Calculated properties

Q: What does HSE06 hybrid DFT give for Ga7AlAs8 in F-43m?
A: The hole Fermi surface complexity factor (HSE06) is 2.0, the minimum effective mass of holes over all directions at the HSE06 level is 0.40 m_0, the HSE06 hole effective mass along the heaviest direction is 0.40 m_0, the minimum vertical separation between the two highest valence bands near the VBM (HSE06) is 0.00 eV, the assured hole Fermi surface complexity factor (HSE06) is 2.0 and the assured m*_DOS,h (HSE06) is 0.63 m_0.

Task: estimate the HSE06 hybrid DFT result for CuCd2GaTe4 in I-42m.
Answer: hole Fermi surface complexity factor (HSE06) 0.8, minimum effective mass of holes over all directions at the HSE06 level 0.44 m_0, HSE06 hole effective mass along the heaviest direction 0.48 m_0, minimum vertical separation between the two highest valence bands near the VBM (HSE06) 0.06 eV, assured hole Fermi surface complexity factor (HSE06) 0.8 and assured m*_DOS,h (HSE06) 0.41 m_0

Task: estimate the HSE06 hybrid DFT result for Cu2MgGeSe4 in I-42m.
Answer: hole Fermi surface complexity factor (HSE06) 1.2, minimum effective mass of holes over all directions at the HSE06 level 0.75 m_0, HSE06 hole effective mass along the heaviest direction 0.82 m_0, minimum vertical separation between the two highest valence bands near the VBM (HSE06) 0.02 eV, assured hole Fermi surface complexity factor (HSE06) 1.2 and assured m*_DOS,h (HSE06) 0.87 m_0

Q: What does HSE06 hybrid DFT give for Cd2Si2AsP3 in C2?
A: The hole Fermi surface complexity factor (HSE06) is 1.1, the minimum effective mass of holes over all directions at the HSE06 level is 0.22 m_0, the HSE06 hole effective mass along the heaviest direction is 0.79 m_0, the minimum vertical separation between the two highest valence bands near the VBM (HSE06) is 0.21 eV, the assured hole Fermi surface complexity factor (HSE06) is 1.0 and the assured m*_DOS,h (HSE06) is 0.40 m_0.

Task: estimate the HSE06 hybrid DFT result for Cu2InAlTeS3 in P1.
Answer: hole Fermi surface complexity factor (HSE06) 1.2, minimum effective mass of holes over all directions at the HSE06 level 0.44 m_0, HSE06 hole effective mass along the heaviest direction 2.44 m_0, minimum vertical separation between the two highest valence bands near the VBM (HSE06) 0.02 eV, assured hole Fermi surface complexity factor (HSE06) 1.2 and assured m*_DOS,h (HSE06) 0.92 m_0

Task: estimate the HSE06 hybrid DFT result for RuSbS in P21/c.
Answer: hole Fermi surface complexity factor (HSE06) 2.1, minimum effective mass of holes over all directions at the HSE06 level 0.44 m_0, HSE06 hole effective mass along the heaviest direction 1.61 m_0, minimum vertical separation between the two highest valence bands near the VBM (HSE06) 0.05 eV, assured hole Fermi surface complexity factor (HSE06) 2.1 and assured m*_DOS,h (HSE06) 1.11 m_0

Task: estimate the HSE06 hybrid DFT result for Cu2ZnSiTe2Se2 in C2.
Answer: hole Fermi surface complexity factor (HSE06) 1.0, minimum effective mass of holes over all directions at the HSE06 level 0.37 m_0, HSE06 hole effective mass along the heaviest direction 0.84 m_0, minimum vertical separation between the two highest valence bands near the VBM (HSE06) 0.06 eV, assured hole Fermi surface complexity factor (HSE06) 1.0 and assured m*_DOS,h (HSE06) 0.51 m_0

Task: estimate the HSE06 hybrid DFT result for BeP2 in C2/c.
Answer: hole Fermi surface complexity factor (HSE06) 2.0, minimum effective mass of holes over all directions at the HSE06 level 0.41 m_0, HSE06 hole effective mass along the heaviest direction 0.46 m_0, minimum vertical separation between the two highest valence bands near the VBM (HSE06) 0.03 eV, assured hole Fermi surface complexity factor (HSE06) 2.0 and assured m*_DOS,h (HSE06) 0.67 m_0

Q: What does HSE06 hybrid DFT give for stannite Cu2CdSiTe4 in I-42m?
A: The hole Fermi surface complexity factor (HSE06) is 2.0, the minimum effective mass of holes over all directions at the HSE06 level is 0.39 m_0, the HSE06 hole effective mass along the heaviest direction is 0.43 m_0, the minimum vertical separation between the two highest valence bands near the VBM (HSE06) is 0.00 eV, the assured hole Fermi surface complexity factor (HSE06) is 2.0 and the assured m*_DOS,h (HSE06) is 0.67 m_0.

Task: estimate the HSE06 hybrid DFT result for Ag2ZnSnTeS3 in Cm.
Answer: hole Fermi surface complexity factor (HSE06) 4.6, minimum effective mass of holes over all directions at the HSE06 level 0.29 m_0, HSE06 hole effective mass along the heaviest direction 22.99 m_0, minimum vertical separation between the two highest valence bands near the VBM (HSE06) 0.38 eV, assured hole Fermi surface complexity factor (HSE06) 3.4 and assured m*_DOS,h (HSE06) 1.53 m_0

Task: estimate the HSE06 hybrid DFT result for YAgTe2 in P-421m.
Answer: hole Fermi surface complexity factor (HSE06) 1.0, minimum effective mass of holes over all directions at the HSE06 level 0.33 m_0, HSE06 hole effective mass along the heaviest direction 0.48 m_0, minimum vertical separation between the two highest valence bands near the VBM (HSE06) 0.03 eV, assured hole Fermi surface complexity factor (HSE06) 1.0 and assured m*_DOS,h (HSE06) 0.36 m_0

Task: estimate the HSE06 hybrid DFT result for B20 RuSi.
Answer: hole Fermi surface complexity factor (HSE06) 3.0, minimum effective mass of holes over all directions at the HSE06 level 1.21 m_0, HSE06 hole effective mass along the heaviest direction 1.21 m_0, minimum vertical separation between the two highest valence bands near the VBM (HSE06) 0.35 eV, assured hole Fermi surface complexity factor (HSE06) 3.0 and assured m*_DOS,h (HSE06) 2.49 m_0

Q: What does HSE06 hybrid DFT give for Ba2CdSe3 in Pnma?
A: The hole Fermi surface complexity factor (HSE06) is 0.9, the minimum effective mass of holes over all directions at the HSE06 level is 0.59 m_0, the HSE06 hole effective mass along the heaviest direction is 2.09 m_0, the minimum vertical separation between the two highest valence bands near the VBM (HSE06) is 0.10 eV, the assured hole Fermi surface complexity factor (HSE06) is 0.9 and the assured m*_DOS,h (HSE06) is 0.87 m_0.

Q: What does HSE06 hybrid DFT give for AgHg2GaSe4 in I-42m?
A: The hole Fermi surface complexity factor (HSE06) is 1.0, the minimum effective mass of holes over all directions at the HSE06 level is 0.69 m_0, the HSE06 hole effective mass along the heaviest direction is 0.90 m_0, the minimum vertical separation between the two highest valence bands near the VBM (HSE06) is 0.05 eV, the assured hole Fermi surface complexity factor (HSE06) is 1.0 and the assured m*_DOS,h (HSE06) is 0.82 m_0.

Task: estimate the HSE06 hybrid DFT result for BaMg2Sb2 in P-3m1.
Answer: hole Fermi surface complexity factor (HSE06) 1.0, minimum effective mass of holes over all directions at the HSE06 level 0.35 m_0, HSE06 hole effective mass along the heaviest direction 0.51 m_0, minimum vertical separation between the two highest valence bands near the VBM (HSE06) 0.05 eV, assured hole Fermi surface complexity factor (HSE06) 1.0 and assured m*_DOS,h (HSE06) 0.40 m_0

Task: estimate the HSE06 hybrid DFT result for Cu2Ga2Te3S in C2.
Answer: hole Fermi surface complexity factor (HSE06) 1.1, minimum effective mass of holes over all directions at the HSE06 level 0.43 m_0, HSE06 hole effective mass along the heaviest direction 0.67 m_0, minimum vertical separation between the two highest valence bands near the VBM (HSE06) 0.02 eV, assured hole Fermi surface complexity factor (HSE06) 1.1 and assured m*_DOS,h (HSE06) 0.55 m_0

Task: estimate the HSE06 hybrid DFT result for ZnAl2GeN4 in I-42m.
Answer: hole Fermi surface complexity factor (HSE06) 4.5, minimum effective mass of holes over all directions at the HSE06 level 1.03 m_0, HSE06 hole effective mass along the heaviest direction 1.45 m_0, minimum vertical separation between the two highest valence bands near the VBM (HSE06) 0.00 eV, assured hole Fermi surface complexity factor (HSE06) 3.8 and assured m*_DOS,h (HSE06) 2.67 m_0

Q: What does HSE06 hybrid DFT give for SrCaSn in Pnma?
A: The hole Fermi surface complexity factor (HSE06) is 2.3, the minimum effective mass of holes over all directions at the HSE06 level is 0.19 m_0, the HSE06 hole effective mass along the heaviest direction is 1.57 m_0, the minimum vertical separation between the two highest valence bands near the VBM (HSE06) is 0.26 eV, the assured hole Fermi surface complexity factor (HSE06) is 2.3 and the assured m*_DOS,h (HSE06) is 0.81 m_0.

Task: estimate the HSE06 hybrid DFT result for Cd2PCl2 in P21/c.
Answer: hole Fermi surface complexity factor (HSE06) 3.0, minimum effective mass of holes over all directions at the HSE06 level 0.36 m_0, HSE06 hole effective mass along the heaviest direction 27.92 m_0, minimum vertical separation between the two highest valence bands near the VBM (HSE06) 0.65 eV, assured hole Fermi surface complexity factor (HSE06) 2.6 and assured m*_DOS,h (HSE06) 1.05 m_0

Q: What does HSE06 hybrid DFT give for pyrite-type PtN2?
A: The hole Fermi surface complexity factor (HSE06) is 8.4, the minimum effective mass of holes over all directions at the HSE06 level is 0.39 m_0, the HSE06 hole effective mass along the heaviest direction is 0.39 m_0, the minimum vertical separation between the two highest valence bands near the VBM (HSE06) is 0.00 eV, the assured hole Fermi surface complexity factor (HSE06) is 8.4 and the assured m*_DOS,h (HSE06) is 1.60 m_0.

Task: estimate the HSE06 hybrid DFT result for Mg3Hg2S5 in I-4m2.
Answer: hole Fermi surface complexity factor (HSE06) 3.1, minimum effective mass of holes over all directions at the HSE06 level 0.87 m_0, HSE06 hole effective mass along the heaviest direction 45.89 m_0, minimum vertical separation between the two highest valence bands near the VBM (HSE06) 0.01 eV, assured hole Fermi surface complexity factor (HSE06) 3.1 and assured m*_DOS,h (HSE06) 2.77 m_0

Q: What does HSE06 hybrid DFT give for MgZnSi2P4 in I-4?
A: The hole Fermi surface complexity factor (HSE06) is 1.0, the minimum effective mass of holes over all directions at the HSE06 level is 0.43 m_0, the HSE06 hole effective mass along the heaviest direction is 0.58 m_0, the minimum vertical separation between the two highest valence bands near the VBM (HSE06) is 0.09 eV, the assured hole Fermi surface complexity factor (HSE06) is 1.0 and the assured m*_DOS,h (HSE06) is 0.52 m_0.

Q: What does HSE06 hybrid DFT give for BaIn2P2 in P21/m?
A: The hole Fermi surface complexity factor (HSE06) is 1.6, the minimum effective mass of holes over all directions at the HSE06 level is 0.45 m_0, the HSE06 hole effective mass along the heaviest direction is 1.24 m_0, the minimum vertical separation between the two highest valence bands near the VBM (HSE06) is 0.10 eV, the assured hole Fermi surface complexity factor (HSE06) is 1.6 and the assured m*_DOS,h (HSE06) is 0.93 m_0.

Q: What does HSE06 hybrid DFT give for InGaBr4 in P2/c?
A: The hole Fermi surface complexity factor (HSE06) is 1.0, the minimum effective mass of holes over all directions at the HSE06 level is 1.41 m_0, the HSE06 hole effective mass along the heaviest direction is 3.87 m_0, the minimum vertical separation between the two highest valence bands near the VBM (HSE06) is 0.02 eV, the assured hole Fermi surface complexity factor (HSE06) is 1.0 and the assured m*_DOS,h (HSE06) is 2.04 m_0.

Task: estimate the HSE06 hybrid DFT result for In2GeS4 in C2/m.
Answer: hole Fermi surface complexity factor (HSE06) 4.9, minimum effective mass of holes over all directions at the HSE06 level 0.29 m_0, HSE06 hole effective mass along the heaviest direction 2.63 m_0, minimum vertical separation between the two highest valence bands near the VBM (HSE06) 1.17 eV, assured hole Fermi surface complexity factor (HSE06) 1.9 and assured m*_DOS,h (HSE06) 0.73 m_0

Q: What does HSE06 hybrid DFT give for orthorhombic ZnAs?
A: The hole Fermi surface complexity factor (HSE06) is 2.3, the minimum effective mass of holes over all directions at the HSE06 level is 0.20 m_0, the HSE06 hole effective mass along the heaviest direction is 0.63 m_0, the minimum vertical separation between the two highest valence bands near the VBM (HSE06) is 0.00 eV, the assured hole Fermi surface complexity factor (HSE06) is 2.3 and the assured m*_DOS,h (HSE06) is 0.55 m_0.

Q: What does HSE06 hybrid DFT give for Ag2ZnGeTe3Se in Cm?
A: The hole Fermi surface complexity factor (HSE06) is 1.0, the minimum effective mass of holes over all directions at the HSE06 level is 0.14 m_0, the HSE06 hole effective mass along the heaviest direction is 1.99 m_0, the minimum vertical separation between the two highest valence bands near the VBM (HSE06) is 0.18 eV, the assured hole Fermi surface complexity factor (HSE06) is 1.0 and the assured m*_DOS,h (HSE06) is 0.31 m_0.

Task: estimate the HSE06 hybrid DFT result for CaAl2Si2-type BaMg2As2.
Answer: hole Fermi surface complexity factor (HSE06) 1.1, minimum effective mass of holes over all directions at the HSE06 level 0.49 m_0, HSE06 hole effective mass along the heaviest direction 0.75 m_0, minimum vertical separation between the two highest valence bands near the VBM (HSE06) 0.04 eV, assured hole Fermi surface complexity factor (HSE06) 1.1 and assured m*_DOS,h (HSE06) 0.60 m_0

Q: What does HSE06 hybrid DFT give for α-BaCu2Se2?
A: The hole Fermi surface complexity factor (HSE06) is 1.2, the minimum effective mass of holes over all directions at the HSE06 level is 0.28 m_0, the HSE06 hole effective mass along the heaviest direction is 1.14 m_0, the minimum vertical separation between the two highest valence bands near the VBM (HSE06) is 0.12 eV, the assured hole Fermi surface complexity factor (HSE06) is 1.2 and the assured m*_DOS,h (HSE06) is 0.62 m_0.

Q: What does HSE06 hybrid DFT give for BaZrN2 in P4/nmm?
A: The hole Fermi surface complexity factor (HSE06) is 1.6, the minimum effective mass of holes over all directions at the HSE06 level is 0.46 m_0, the HSE06 hole effective mass along the heaviest direction is 3.68 m_0, the minimum vertical separation between the two highest valence bands near the VBM (HSE06) is 0.00 eV, the assured hole Fermi surface complexity factor (HSE06) is 1.6 and the assured m*_DOS,h (HSE06) is 0.88 m_0.

Task: estimate the HSE06 hybrid DFT result for TmAgS2 in I41md (remark: without spin-orbit coupling).
Answer: hole Fermi surface complexity factor (HSE06) 5.7, minimum effective mass of holes over all directions at the HSE06 level 0.42 m_0, HSE06 hole effective mass along the heaviest direction 3.14 m_0, minimum vertical separation between the two highest valence bands near the VBM (HSE06) 0.00 eV, assured hole Fermi surface complexity factor (HSE06) 5.7 and assured m*_DOS,h (HSE06) 1.88 m_0

Task: estimate the HSE06 hybrid DFT result for HfSe2S in P21/m.
Answer: hole Fermi surface complexity factor (HSE06) 2.2, minimum effective mass of holes over all directions at the HSE06 level 0.81 m_0, minimum vertical separation between the two highest valence bands near the VBM (HSE06) 0.04 eV, assured hole Fermi surface complexity factor (HSE06) 2.2 and assured m*_DOS,h (HSE06) 2.90 m_0